Task: estimate the ωB97M-V//r2SCAN+rVV10 with a CCSD(T) cluster correction result for the etch step (*O)3Si(OH) + HCl(g) + H2O(g) → (*O)3SiCl + H2O(g) + H2O(g) (HCl replacing OH, with H2O as the proton's relay) on amorphous SiO2 with 4.1 OH per nm² (at a site where one Si atom starts bonded to O at 1.59, O at 1.61, O at 1.64, O at 1.65 Å, 1.45 nm² cell) (remark: r2SCAN+rVV10 missed its lab check on barriers; a higher saddle may lie on the way; one patch of a glass that a learned potential made; one site of one small amorphous model; the saddle covers only a later part of the step; the surface is metastable, as it has a lower form).
Answer: energy barrier from the adsorbed state 1.17 eV, relative energy of the transition state, with the separated reactants as zero 0.25 eV and largest cumulative energy rise from any state to a later one on the reaction and desorption pathway 1.40 eV

Q: What does ωB97M-V//r2SCAN+rVV10 give for the reaction GeH4(g) + Cl* → GeH3* + HCl(g) (exchange with a surface group; the two bonds swap partners) at a surface Si atom on Si(110) surface with Cl termination (surface cell area 1.25 nm²) (remark: not checked against measurements; includes the strain of a crowded layer)?
A: The energy barrier measured from the adsorbed state is 3.70 eV, the ΔE‡ measured from the infinitely separated reactants is 3.50 eV and the reverse barrier from the adsorbed products is 0.72 eV.